First-principles data

Task: estimate the r²SCAN result for CaB2S4 in Cc, monoclinic.
Answer: density-of-states mass of conduction electrons 1.9 mₑ, N_c at room temperature 6.7e+19 per cm³, spacing of the two lowest CBs 0.33 eV, effective mass of holes 1.9 mₑ, m_dh* 2.2 mₑ and effective valence band density of states (300 K) 8e+19 per cm³

Task: estimate the r²SCAN+U+rVV10 result for CsSrTiBr6 in P1, triclinic.
Answer: density-of-states mass of conduction electrons 6.5 mₑ, N_c at room temperature 4.1e+20 per cm³, splitting between the lowest CB and the next like-spin CB 0.03 eV, opposite-spin CB edge relative to the overall CB minimum 0.66 eV, effective mass of holes 6.7 mₑ and m_dh* 3.4 mₑ